Calculated properties

Crystal  Theory  Result
Fm-3m Ag(100) on P-4m2 Si3Ge(210) [diamond structure (310)]  r2SCAN+rVV10  minimum interfacial distance 2.52 Å; interfacial dipole shift -0.537 eV
hexagonal VB2(10-11) on rhombohedral AlF3(11-20)  r2SCAN+rVV10  minimum interfacial distance 2.17 Å; interfacial dipole shift -1.08 eV
I4/mcm Ta5Si3(101) on Fm-3m Rb2Se(111)  r2SCAN+rVV10  minimum interfacial distance 2.61 Å; interfacial dipole shift 2.96 eV
rhombohedral NiS(10-11) on tetragonal MgF2(100)  r2SCAN+rVV10  minimum interfacial distance 2.17 Å; interfacial dipole shift 0.321 eV
P63/mmc Re(0001) on Pnma SnSe(100)  r2SCAN+rVV10  minimum interfacial distance 2.54 Å; interfacial dipole shift 0.851 eV
cubic LiGa(100) on orthorhombic BiCuS2(001)  r2SCAN+rVV10  minimum interfacial distance 2.30 Å; interfacial dipole shift -1.20 eV
tetragonal Ba2Nb5O9(001) on cubic SnTe(100)  r2SCAN+rVV10  minimum interfacial distance 3.49 Å; interfacial dipole shift -1.29 eV
trigonal Co2AlSi2(01-11) on cubic Na2S(110), coincidence cell 4  r2SCAN+rVV10  minimum interfacial distance 2.42 Å; interfacial dipole shift 2.13 eV
Fm-3m LuN(100) on Fd-3m Si(111), fit 3  r2SCAN+rVV10  minimum interfacial distance 1.81 Å
cubic Ag(110) on orthorhombic NaAlF4(010)  r2SCAN+rVV10  minimum interfacial distance 2.70 Å; interfacial dipole shift 0.934 eV
cubic ThN(100) on monoclinic Lu2Si2O7(110)  r2SCAN+rVV10  minimum interfacial distance 2.34 Å; interfacial dipole shift -0.167 eV
P63/mmc Re(10-10) on Cmc21 Al4CO4(010)  r2SCAN+rVV10  minimum interfacial distance 2.10 Å; interfacial dipole shift 0.108 eV